Calculated properties

1. VF4 (space group I4/mmm, no. 139), element: V: r²SCAN+U+V (U and V by linear response) largest magnetic moment on any atom calculated with r2SCAN+U+V 0.78 μB